Simulation summary

TaWMoP$_{3}$ (tantalum tungsten molybdenum phosphide) in Amm2, (010) surface plane, 8.1 Å film by DFT-r2SCAN (remark: doubtful: it includes the strain energy of another functional's geometry) => γ$_{surf}$ 2.62 J/m²
CuPt-ordered Ga$_{0.5}$Al$_{0.5}$As in R3m by DFT-r2SCAN => calculated band gap 1.11 eV
MoN (molybdenum mononitride) in P6$_{3}$/mmc, (11$\bar{2}$0) surface plane, 4.2 Å film by DFT-PBE (remark: doubtful: it includes the strain energy of another functional's geometry) => γ$_{surf}$ 2.37 J/m²
ordered BaZr$_{0.5}$Ti$_{0.5}$O$_{3}$ in Fm$\bar{3}$m, substitutional vanadium on the Zr site, 1 in 4 by DFT-PBEsol => M$_{tot}$ per cell 1 μB, largest atomic spin magnetic moment 0.578 μB